Sr2Co3O8 (R-3m) was studied in r²SCAN, where its equilibrium morphology flatness equals 1 and its mean surface energy of the equilibrium morphology equals 0.782 J m-2. Within r²SCAN, hexagonal Rb<sub>2</sub>ThSi<sub>3</sub>O<sub>9</sub> (P6<sub>3</sub>/m) is found to have an equilibrium morphology flatness of 1 and an area fraction of the dominant facet family in the Wulff shape of 61 %. trigonal La<sub>10</sub>MgTi<sub>7</sub>O<sub>30</sub> (P3) was studied in r²SCAN, where its equilibrium morphology flatness equals 1.03. Within r²SCAN, rhombohedral ordered Hg<sub>0.5</sub>Zn<sub>0.5</sub>Se (R3m) is found to have an equilibrium morphology flatness of 1 and a mean surface energy of the equilibrium morphology of 0.247 J m-2. Within r²SCAN+rVV10, Ag2GeS3 (Cmc21) is found to have an equilibrium morphology flatness of 1.35, an area fraction of the dominant facet family in the Wulff shape of 36 % and a mean surface energy of the equilibrium morphology of 0.406 J m-2. Sc4TiN4 (R-3m) was studied in r²SCAN, where its equilibrium morphology flatness equals 1.03. wurtzite GaAs (P6<sub>3</sub>mc) was studied in r²SCAN+rVV10, where its equilibrium morphology flatness equals 1, its area fraction of the dominant facet family in the Wulff shape equals 41 % and its mean surface energy of the equilibrium morphology equals 0.83 J m-2. Experimentally, GaAs (F-43m) has a surface energy of 0.76 J/m² (single crystal, (110) face, double cantilever beam). rhombohedral LaBiO<sub>3</sub> (R3c) was studied in r²SCAN+rVV10, where its equilibrium morphology flatness equals 1 and its mean surface energy of the equilibrium morphology equals 0.839 J m-2. mullite-type BiMn<sub>2</sub>O<sub>5</sub> was studied in r²SCAN, where its equilibrium morphology flatness equals 1.09 and its ECS sphericity equals 0.89. Within r²SCAN+rVV10, rhombohedral ordered Ga<sub>0.5</sub>Al<sub>0.5</sub>As<sub>0.5</sub>P<sub>0.5</sub> (R3m) is found to have an equilibrium morphology flatness of 1 and a mean surface energy of the equilibrium morphology of 1.009 J m-2. Within r²SCAN, tetragonal Nd<sub>2</sub>SbO<sub>2</sub> (I4/mmm) is found to have an equilibrium morphology flatness of 1, a formation energy E<sub>f</sub> of 5 nm NPs of -2.708 eV per atom, an ECS sphericity of 0.90 and an area fraction of {001} facets in the Wulff shape of 0.0 %. K3SbSe4 (R3c) was studied in r²SCAN+rVV10, where its equilibrium morphology flatness equals 1. Within r²SCAN+rVV10, wurtzite ZnTe (P63mc) is found to have an equilibrium morphology flatness of 1 and a mean surface energy of the equilibrium morphology of 0.468 J m-2. When ZnTe (F-43m) is measured, the surface energy is 0.56 J/m² ((110) face, fracture energy, fracture experiments). Within r²SCAN, CaZrSi2O7 (C2) (remark: with most of the surface rearranged) is found to have an equilibrium morphology flatness of 1.09. orthorhombic In<sub>4</sub>SnTe<sub>7</sub> (Pmn2<sub>1</sub>) was studied in r²SCAN+rVV10 (remark: with most of the surface rearranged), where its equilibrium morphology flatness equals 1.04 and its mean surface energy of the equilibrium morphology equals 0.36 J m-2. orthorhombic Bi<sub>7</sub>O<sub>6</sub>F<sub>9</sub> (Aem2) was studied in r²SCAN, where its equilibrium morphology flatness equals 1.07 and its area fraction of the dominant facet family in the Wulff shape equals 36 %.